First-principles data

La3Ti3Al2C2 (Fmmm); OFR2 (remark: doubtful: the cell and its end members may not have kept one structure); mixing enthalpy with respect to Pm3̄m Ti₃AlC and Pm3̄m La₃AlC: 253.2 meV/atom